We ran TASK on an O vacancy near the interface of orthorhombic Hf0.5Zr0.5O2(100) on amorphous SiO2 (5.8 Å into the amorphous SiO2 from interface 2, at a site bonded to 2 Si) (remark: one site in one model; shallow levels aren't counted) and found that its stable charge with the Fermi level at the VBM of orthorhombic Hf0.5Zr0.5O2 is 2 e and its stable charge with the Fermi level at the CBM of orthorhombic Hf0.5Zr0.5O2 is 0.00 e.